Simulation summary

* pristine Al(100) after an uptake of 25.1 F atoms nm⁻², recoil ejection of F from the surface, 9.64 eV F recoil perpendicular to and away from the surface, outermost site, 2 F–Al surface bonds, cell area 1.27 nm², 0 K, one run: r²SCAN molecular dynamics (remark: the fragment may still share charge with the slab where its flight was stopped) E⊥(F) at t = 5.58 fs 8.21 eV, E⊥(F) at t = 11.89 fs 5.98 eV, E⊥(F) at t = 18.01 fs 4.46 eV, E⊥(F) at t = 26.65 fs 3.15 eV, E⊥(F) at t = 36.89 fs 2.34 eV